DFT results

Within DFT (PBE), a neutral Al vacancy in CoNiAl2 in P4/mmm (32-atom cell) is found to have a mean outward shift of the defect site's first shell of neighbours of -0.020 Å and a largest shift of a host atom of 0.064 Å.

A neutral Pt vacancy in vacancy-ordered double perovskite Rb2PtBr6 in Fm-3m (36-atom cell) was studied in DFT (PBE), where its mean outward shift of the defect site's first shell of neighbours equals 0.163 Å and its largest shift of a host atom equals 0.163 Å.

A neutral S vacancy (V_S) (next to 1 Pt and 2 Sn) in SnPtS4 in No. 10 (24-atom host supercell) was studied in PBE+D3(BJ), where its mean outward shift of the defect site's first shell of neighbours equals 0.054 Å and its largest shift of a host atom equals 0.736 Å.

A neutral Te vacancy (V_Te) in ordered CdTe0.25Se0.75 in No. 215 (32-atom host supercell) was studied in DFT (PBEsol), where its mean outward shift of the defect site's first shell of neighbours equals -0.457 Å and its largest shift of a host atom equals 0.751 Å.

A neutral In vacancy in ScInO3 in R32 (40-atom cell) was studied in DFT (PBE), where its mean outward shift of the defect site's first shell of neighbours equals 0.212 Å and its largest shift of a host atom equals 0.287 Å.

A neutral Ti vacancy (V_Ti) (next to 6 N) in Ti2CN in No. 166 (32-atom host supercell) was studied in DFT (PBEsol), where its mean outward shift of the defect site's first shell of neighbours equals 0.074 Å and its largest shift of a host atom equals 0.075 Å.

A neutral Ba vacancy (V_Ba) in cubic perovskite BaTiO3 (40-atom host supercell) was studied in DFT-LDA, where its mean outward shift of the defect site's first shell of neighbours equals 0.037 Å and its largest shift of a host atom equals 0.062 Å.

Within rVV10, a neutral Se vacancy (V_Se) (site 3 of 7) in W3MoSe7Te in No. 8 (24-atom host supercell) is found to have a mean outward shift of the defect site's first shell of neighbours of -0.087 Å and a largest shift of a host atom of 0.102 Å.